When SrCa2V2O8 in C2/m is calculated with DFT-LDA (remark: doubtful: it includes the strain energy of another functional's geometry), the alloy formation enthalpy from the C2/m parent compounds Ca3V2O8 and Sr3V2O8 is -2.229 meV/atom.